Calculated properties

compound  symmetry  case  functional  remark  result  experiment
gas-phase dissociation SnCl2(NMe2)⁺ → SnCl2 + NMe2⁺  -  -  ωB97M-V//ωB97X-D3(BJ)  not checked against measurements; a ground state's spin is unsure; the ion is taken intact, though it has a lower isomer  dissociation energy at 0 K 1.86 eV  -
CH3 adsorbed on Si-terminated NiSi2(111)  -  -  detailed balance with unit sticking on rev-vdW-DF2  this method missed its lab check on binding energies  log10 of the desorption rate constant in s⁻¹ (200 °C) -11.1; log10 of the desorption rate constant in s⁻¹ (300 °C) -6.4; log10 of the desorption rate constant in s⁻¹ (400 °C) -3.1  -
InGaZnO₄ (amorphous, quench rate = 270 K/ps)  -  O atom (bonded to 2 Ga and 1 Zn; 3.44 Å from the defect) at interstitial H (charge +1; as a hydroxyl; nearest metals Ga at 2.3 Å, Ga at 2.5 Å, In at 3.2 Å, Ga at 3.4 Å and In at 3.5 Å)  HSE06 on r²SCAN geometries  such values missed their lab check; a learned potential made the glass; includes a lasting rearrangement of the glass  quadrupole coupling C_Q of ¹⁷O -4.47 MHz  -
Al-doped m-Hf₀.₅Zr₀.₅O₂ (P21/c), 6.25 cat% Al, with 1.56% compensating O vacancies  -  clamped to the polar phase's (111) plane at +3% biaxial strain, in its own lowest orientation, one quasi-random Hf15Zr15Al2O63 cell  GGA-PBEsol  not checked against measurements  mean static permittivity (at fixed strain) 22.3; static permittivity normal to the film (at fixed strain, with its long axis at about 55° to the film's normal, its twofold axis at about 55° to the film's normal and the normal within its obtuse angle) 19.8; mean optical permittivity 5.14; lowest principal static permittivity (at fixed strain) 17.6; middle principal static permittivity (at fixed strain) 21.5; highest principal static permittivity (at fixed strain) 27.7  -
the reaction Si2H6* + F* → SiH3SiH2* + HF* on Si-terminated IrSi(011) (axes b < a < c)  -  -  harmonic transition-state theory on optB88-vdW//rev-vdW-DF2  the same calculation in rev-vdW-DF2 missed its lab check on barriers; an adsorbate has partly split; the path may rise further; only an estimate, as no saddle converged  log10 of the backward rate constant in s⁻¹ (300 °C, per site at unit coverages) 9.3  -
Y2Zn17  R-3m  r2SCAN structure  r²SCAN  -  mean Fermi velocity 7.86 ×10⁵ m/s  -
the gas-phase dissociation tBu → CMe2 + CH3  -  parent molecule: tert-butyl radical  B2GP-PLYP-D3(BJ)//ωB97X-D3(BJ)  not checked against measurements; a ground state's spin is unsure  bond dissociation energy at 0 K 4.03 eV  -
dissociation of adsorbed AlH(CH₃)₂Cl into adsorbed Al(CH₃)₂Cl and H on the Al/Rh-terminated RhAl(110) surface  -  -  harmonic transition-state theory on optB88-vdW//rev-vdW-DF2  the same calculation in rev-vdW-DF2 missed its lab check on barriers; a bond is so stretched that an adsorbate may be little more than its pieces  log10 of the forward rate constant in s⁻¹ (200 °C) 12.8; log10 of the forward rate constant in s⁻¹ (300 °C) 12.8; log10 of the forward rate constant in s⁻¹ (400 °C) 12.8  -
α-quartz SiO2  P3221  Al on Si's site next to N on O's site, charge 0, spin 1, about C1 symmetry, nucleus: Al with 3 O at 1.69 to 1.70 Å and 1 N at 1.93 Å, part of the defect, 1.93 Å from the atom with the most spin  HSE  the isotropic part lacks core polarization  isotropic ²⁷Al hyperfine coupling a -15.7 MHz; axial ²⁷Al hyperfine coupling b (A∥ = a + 2b) 1.18 MHz  -
sublimation Cu2(iPr-amd)2(s) → Cu2(iPr-amd)2(g)  -  molecular crystal, space group C2/c, 4 formula units per primitive cell  r²SCAN-D4//rev-vdW-DF2  the same calculation in rev-vdW-DF2 missed its lab check on differences between like compounds  static sublimation energy (no vibrations) 134.0 kJ/mol; sublimation enthalpy at 298 K 130.3 kJ/mol; D4 dispersion part of the static sublimation energy 87.1 kJ/mol  -
gas-phase reaction SnH3(OtBu) → SnH2 + tBuOH  -  -  PBE0-D3(BJ)  not checked against measurements  activation enthalpy at 298 K (one step) 183.7 kJ/mol; activation entropy at 298 K and 1 bar (one step) -1 J/(mol K)  -
sapphire (aluminium oxide)  -  Hᵢ, charge -1, no free-carrier scattering, 1e20 defects/cm³, averaged over directions  HSE06 (partly with r²SCAN force constants) + T-matrix and Boltzmann transport  the same calculation in r2SCAN missed its lab check on dopants that give free carriers; the defect's scattering is probably a little low  lattice thermal conductivity at 300 K (with only the defect's force-constant change, as if it had no mass) 32.2 W/(m K)  -
rearranged form of hydroxylated hexagonal La2O3(0001), with OH, after replacing 7.5 OH per nm² by F  -  reaction OH(surface) + HF(g) → F(surface) + H2O(g), 1.20 nm² cell  RPBE//r²SCAN+rVV10  not checked against measurements  mean reaction energy (from zero up to this coverage) -0.87 eV; mean reaction energy (from 5.0 per nm² up to this coverage) -0.81 eV  -
Rh  Fm-3m  free-standing 0.66 nm thick (111) film, 3 atomic layers, with 8 H atoms/nm² adsorbed in an ordered layer on the top face  PBEsol on rescaled r²SCAN geometries  not checked against measurements  adsorption energy per H atom (against ½ H2, negative if bound, without zero-point energy) -0.63 eV  -
hexagonal WC  P-6m2  -  GGA-PBEsol  -  lattice constant a 2.899 Å; lattice constant c 2.827 Å  a = 2.91 Å (hP2)
hydrogenated amorphous silicon-carbon alloy (a-SiC:H) with 42 at.% H (model composition Si₄₀C₄₄H₆₀)  -  one CH4 molecule, at one cell's bottleneck, in a ring of 9 Si and 9 C atoms, centred 1.53 Å from the nearest atom of the undisturbed glass, closest contact H to H 1.67 Å  transition-state theory on r²SCAN+rVV10  not checked against measurements; the glass is a bond-switching model; uncertain by an order of magnitude or more; a real film may be far more permeable  log10 of the permeability in mol/(m s Pa) (that cell's, dilute gas, 25 °C) -59.9; log10 of the permeability in mol/(m s Pa) (that cell's, dilute gas, 200 °C) -43.5; log10 of the permeability in mol/(m s Pa) (that cell's, dilute gas, 400 °C) -35.1  -
substrate-free Hf₀.₅Zr₀.₅O₂ film 5 cation layers thick, cut parallel to the (-111) plane of the monoclinic P21/c crystal  -  Hf and Zr in alternate planes, with 4 × (O added as a peroxide) on each face per 44 Å² cell  r²SCAN+rVV10  not checked against measurements; rough  energy of a triplet state above the singlet 3.5 eV  -
clean Ru(0001) vs. a-Si₃N₄, σ(NH₂) = 4.3 nm⁻², σ(NH) = 4.3 nm⁻²  -  initial uptake of bis(2,4-dimethylpentadienyl)ruthenium after the inhibitor (dimethylamino)trimethylsilane (100 Pa; a layer with a one-molecule gap in each cell wherever it stays), precursor at 10 Pa  transition-state theory on optB88-vdW//r²SCAN+rVV10 (no better than guessing on published processes)  r2SCAN+rVV10 missed its lab check on sticking probabilities; first steps on ideal surfaces, not a film's selectivity; one patch of a glass that a learned potential made; the slab has a lower form; this approach missed its lab check on selectivity; uptake on Ru(0001) may be too high  log10 of the uptake rate on Ru(0001) over that on Si3N4 (150 °C) 10.4; log10 of the uptake rate on Ru(0001) over that on Si3N4 (250 °C) 8.1; log10 of the uptake rate on Ru(0001) over that on Si3N4 (350 °C) 6.8  -
alpha-calcium fluoride  -  V_Ca-V_F pair, charge -1, atom: Ca with 7 F at 2.22 to 2.35 Å, 2.5 Å from the defect  PBEsol ΔSCF on r²SCAN geometries  such values missed their lab check, which had only other elements  core-level Ca 2p binding-energy shift (relative to the perfect crystal) -0.45 eV  -
electron-impact ion-pair formation from gas-phase RhBr(CO)₂ producing RhBr(CO)⁻ and CO⁺  -  -  ωB97M-V//ωB97X-D3(BJ)  not checked against measurements  thermochemical threshold energy at 0 K 13.06 eV  -
indium gallium oxide (amorphous, 1 In per 5 Ga)  -  O atom (bonded to 1 In and 2 Ga; 2.66 Å from the defect) at an O vacancy (charge 0; the missing O was bonded to 4 Ga; nearest metals Ga at 1.3 Å, Ga at 1.6 Å, Ga at 2.3 Å, Ga at 2.3 Å and Ga at 3.4 Å)  HSE06 on r²SCAN geometries  such values missed their lab check; a learned potential made the glass  quadrupole coupling C_Q of ¹⁷O -5.00 MHz  -
orthorhombic CdPt₂Sr₂  Immm, No. 71  r2SCAN structure, axes a < b < c  HSE  -  mean Fermi velocity 8.29 ×10⁵ m/s  -
c-indium sesquioxide  -  N_O, in its lowest form at each charge  HSE  the supercell may bias an open shell's anisotropy; not checked against measurements  lowest principal value of the elastic dipole (positive if it expands the crystal) (charge 0) 1.4 eV; middle principal value of the elastic dipole (positive if it expands the crystal) (charge 0) 1.9 eV; highest principal value of the elastic dipole (positive if it expands the crystal) (charge 0) 4.8 eV  -
Zn single atom on freestanding graphene with a one-hexagon pore whose 6 edge atoms are singly passivated by F  -  -  rev-vdW-DF2 on r²SCAN+rVV10 geometries  not checked against measurements; a trap on the path costs more to leave  barrier to pass through the sheet from where it lands 3.53 eV  -
the aqueous cleavage of the Si-O bond of SiH-O at a corner of the cage Si4O6, whose other corners bear H (a cluster model of hydrogen silsesquioxane) by HF with H3O⁺  -  3 further explicit waters, etchant at 1 mol/L, its parts already together, associative path  PBE0-D3(BJ)/SMD//B3LYP-D4  this method missed its lab check  Gibbs energy barrier at 25 °C (largest rise from the reactants or any minimum reached first) 45.4 kJ/mol; log10 of the Eyring rate per bond in s⁻¹ (25 °C, 1 mol/L of preassociated etchant) 4.8  -
an adlayer of (CH3)3CN on Mo(321)  -  1.11 nm² cell  r²SCAN+rVV10//rev-vdW-DF2  not checked against measurements  mean formation energy per adsorbate (0.9 per nm², against CH4(g), NH3(g) and H2(g)) 1.00 eV; mean formation energy per adsorbate (1.8 per nm², against CH4(g), NH3(g) and H2(g)) 0.98 eV; mean formation energy per adsorbate (2.7 per nm², against CH4(g), NH3(g) and H2(g)) 1.04 eV; mean formation energy per adsorbate (3.6 per nm², against CH4(g), NH3(g) and H2(g)) 1.14 eV; mean formation energy per adsorbate (4.5 per nm², against CH4(g), NH3(g) and H2(g)) 1.72 eV  -
neutral C atom interacting with a neutral Rh atom in vacuum  -  lowest electronic state found, relative to the separate atoms  scalar-relativistic LDA  not checked against measurements  interaction energy (1 Å apart) 22.36 eV; interaction energy (1.1 Å apart) 8.216 eV; interaction energy (1.2 Å apart) 0.114 eV; interaction energy (1.3 Å apart) -4.467 eV; interaction energy (1.4 Å apart) -6.905 eV  -
the gas-phase dissociative ionization e⁻ + MoCl3I → MoCl2I + Cl⁺ + 2 e⁻  -  -  ωB97M-V//ωB97X-D3(BJ)  not checked against measurements  thermochemical threshold energy at 0 K 16.34 eV  -
indium zinc oxide (amorphous, 1 In per 2 Zn)  -  O atom (bonded to 1 In and 3 Zn; 2.75 Å from the defect) at an O vacancy holding one H (charge +1; as H on metal; the missing O was bonded to 2 In and 2 Zn; nearest metals Zn at 1.9 Å, In at 2.1 Å, In at 2.3 Å, Zn at 2.9 Å and Zn at 3.5 Å)  r²SCAN  such values missed their lab check; a learned potential made the glass; the sign means little, as η is near 1  quadrupole coupling C_Q of ¹⁷O -2.39 MHz; field-gradient asymmetry η 0.95  -
single Mg atom on suspended single-layer 1T-ZrS₂ with one V_S in the top face  -  -  r²SCAN+rVV10  this method missed its lab check  energy relative to the free atom (at the transition state for passing through) 0.45 eV; energy relative to bulk Mg (at the transition state for passing through) 2.26 eV; energy relative to an adatom on the pristine sheet (at the transition state for passing through) 2.45 eV  -
interstitial H near the interface of SiO2 on the polar faces of 4H-SiC  -  4.7 Å into the 4H-SiC from interface 2, the C face, (000-1), of 4H-SiC against SiO2, bonded to 1 C + 1 Si at charge +1, bonded to 3 Si at charge -1, Fermi level at the VBM of 4H-SiC, against H2 molecules  HISS  one site in one model; not checked against measurements  formation energy (charge +1) 0.38 eV; formation energy (charge 0) 3.14 eV; formation energy (charge -1) 4.65 eV  -
one adsorbed Cu atom at a step along the close-packed direction of Cu(100) with an alternating Cu–In edge  -  -  GGA-PBEsol  the adatom is metastable, as it's lower once it enters or rearranges the surface; the added element's arrangement is assumed  energy at the step's foot relative to the terrace -0.472 eV  -